Simulation summary

| Compound | Space group | Functional | Result |
|---|---|---|---|
| Rb2Cd2PdCl8 | C2/m, no. 12 | r2SCAN+rVV10 | 3p-projected electron count per Cl site in the occupied bands 5.6; band center ε_3p − E_VBM of occupied Cl states -2.19 eV |
| NaTi3Bi5 | P6/mmm, no. 191 | r2SCAN+rVV10 | 3d-projected electron count per Ti site in the occupied bands 3.0; EF-referenced center of mass of the occupied Ti 3d partial DOS -1.27 eV; 6s-projected electron count per Bi site in the occupied bands 1.8; EF-referenced center of mass of the occupied Bi 6s partial DOS -10.90 eV; 6p-projected electron count per Bi site in the occupied bands 3.5; EF-referenced center of mass of the occupied Bi 6p partial DOS -2.59 eV |
| LaY2PdPt2Sn3 | Amm2, no. 38 | DFT-r2SCAN | 5p-projected electron count per Sn site in the occupied bands 2.8; EF-referenced center of mass of the occupied Sn 5p partial DOS -3.00 eV |
| CuSnAs2 | I-42d, no. 122 | DFT-r2SCAN | 3d-projected electron count per Cu site in the occupied bands 9.7; EF-referenced center of mass of the occupied Cu 3d partial DOS -2.94 eV; 5s-projected electron count per Sn site in the occupied bands 1.4; EF-referenced center of mass of the occupied Sn 5s partial DOS -7.66 eV; 5p-projected electron count per Sn site in the occupied bands 2.2; 4s-projected electron count per As site in the occupied bands 1.7 |